Co2Se3 [R-3c] by r²SCAN → field gradient Vzz (Co) 0.92 ×10²¹ V/m², field gradient's asymmetry (Co) 0.00, quadrupole coupling size (Co) 9.38 MHz, highest NQR line (Co) 2.01 MHz, field gradient Vzz (Se) -10.7 ×10²¹ V/m², field gradient's asymmetry (Se) 0.20
Rb₃Mn₂Cl₇ [I4/mmm] by HSE06 → calculated least direct gap 5.60 eV
PdPtAg₁₄ [Amm2] by r²SCAN → plasma frequency 6.68 eV, rms Fermi velocity 10.2 ×10⁵ m/s, resistivity times mean free path 11.8 ×10⁻¹⁶ Ω m², lowest plasma frequency 6.31 eV, highest plasma frequency 6.92 eV, resistivity times mean free path along best axis 11.5 ×10⁻¹⁶ Ω m²
Ba₂Ag₂ThSe₅ [C2/m] by HSE06 → calculated least direct gap 1.96 eV, calculated band gap with spin-orbit coupling 1.65 eV, calculated least direct gap with spin-orbit coupling 1.94 eV
Y₂CrCoSi₂C [Cm] by r²SCAN → band centre from the Fermi level (filled shells, Si 3p) -3.10 eV, electrons per atom (filled shells, C 2p) 3.2, band centre from the Fermi level (filled shells, C 2p) -3.58 eV
Er₆Co₂Ga [Immm] by r²SCAN → nearest neighbours (Co–Co) 2.18 Å, nearest neighbours (Er–Co) 2.71 Å, nearest neighbours (Er–Ga) 2.94 Å
K₂ReF₇ [C2/c] by r²SCAN shifted to the HSE06 gap → onset of direct absorption at 1 per μm 3.64 eV, calculated onset above band gap 0.01 eV, onset of direct absorption at 10 per μm 7.34 eV, direct absorption at 589 nm 0.00 per μm, efficiency of an ideal solar cell 0.5 μm thick by direct absorption 0.3 %
Mn₄As₃P [Pmm2] by r²SCAN → elastic constant (C44) 62.0 GPa, elastic constant (C55) 36.6 GPa, elastic constant (C66) 62.8 GPa
CuMg(SeO₄)₂ [P2₁/c] by r²SCAN shifted to the HSE06 gap → refractive index at long wavelengths 1.74, electronic permittivity 3.03, refractive index at 589 nm 1.77, birefringence at long wavelengths 0.054, birefringence at 589 nm 0.065, Abbe number 39
Cs2PtPo2 [Immm] by r²SCAN+rVV10 → calculated least direct gap 1.42 eV, calculated band gap with spin-orbit coupling 0.49 eV
Tl₃HoSb₂S₆ [C2/m] by r²SCAN+rVV10 (remark: 4f levels left out) → energy above hull 26 meV/atom, density 6.59 g/cm³, formation energy with spin-orbit coupling -0.799 eV/atom
ZnWO4 [P2/c] by r²SCAN → hole mass (at 5° from the normal to the ab plane) 1.7 m_e, hole mass (at 5° from a) 1.9 m_e, hole mass (along b) 3.8 m_e
FeCo₂SnN [P4/mmm] by r²SCAN → formation energy 0.08 eV/atom
CoGa₂I₈ [C2/m] by r²SCAN+U+rVV10 → formation energy -0.46 eV/atom
RbKCoCl₄ [P2₁/m] by HSE06 → calculated band gap 4.69 eV
Ag₆GeF₁₂ [R3̄] by HSE06 → calculated band gap 0.00 eV
Sc₃TaAl₈ [R3m] by r²SCAN → nearest neighbours (Al–Al) 2.60 Å, nearest neighbours (Sc–Al) 3.03 Å, nearest neighbours (Ta–Al) 3.05 Å
cobalt manganite (CoMn₂O₄) [P1] by r²SCAN+U → volume 10.9 Å³/atom
K₃UGe₂O₈ [P3̄m1] by r²SCAN+U → nearest neighbours (Ge–O) 1.67 Å, nearest neighbours (U–O) 2.14 Å, nearest neighbours (K–O) 2.46 Å
Ca₈NiAg₂ [C2/m] by r²SCAN → interband ε2 (0.5 eV) 72, interband ε2 (0.75 eV) 44, interband ε2 (1 eV) 24, interband ε2 (1.25 eV) 17, interband ε2 (1.5 eV) 13, interband ε2 (2 eV) 7.0
Ta₅Ge [Cmmm] by r²SCAN → states at the Fermi level 0.58 per eV per atom
NaOsO2F2 [P21/c] by r²SCAN → mean Bader charge (Na) 0.91 e, mean Bader charge (Os) 2.48 e, mean Bader charge (O) -0.97 e, mean Bader charge (F) -0.73 e
HfMnSb₂ [P3̄m1] by r²SCAN → absorption of a small sphere in water (400 to 700 nm) 14 μm²/μm³, absorption of a small sphere in water (700 to 1350 nm) 7.4 μm²/μm³
AgMn(SO₄)₂ [C2/m] by r²SCAN+U → field gradient Vzz (S) -2.91 ×10²¹ V/m², field gradient's asymmetry (S) 0.92, quadrupole coupling size (S) 4.89 MHz, highest NQR line (S) 2.77 MHz
CrSn(SO₄)₂ [C2/m] by r²SCAN+U → volume 13.5 Å³/atom
Tl₂SrCdCl₆ [R3̄] by r²SCAN+rVV10 → nearest neighbours (Cd–Cl) 2.61 Å, nearest neighbours (Sr–Cl) 2.85 Å, nearest neighbours (Tl–Cl) 3.18 Å
EuGe₂VO₇ [C2] by HSE06 → calculated least direct gap 1.00 eV
Pd₁₄AgTe [Amm2] by r²SCAN → resistivity times mean free path along worst axis 18.7 ×10⁻¹⁶ Ω m², spin polarisation of current -9 %
Gd₃Te₂Se₂ [C2/m] by r²SCAN+rVV10 → sizes of spin moments (with spin-orbit coupling, Gd) 7.01 μB
BaRhAl₆ [P4/mmm] by r²SCAN → width of hyperbolic range 0.00 eV, mean interband ε2 from 800 to 2500 nm 34
Cs₃CePa₃Se₈ [R3̄m] by r²SCAN+rVV10 → resistivity times mean free path along worst axis 165 ×10⁻¹⁶ Ω m², spin polarisation of current 100 %
Sr2Ru7O18 [P-1] by r²SCAN → field gradient Vzz (Sr) 4.50 ×10²¹ V/m², field gradient's asymmetry (Sr) 0.99, quadrupole coupling size (Sr) 33.2 MHz, highest NQR line (Sr) 5.06 MHz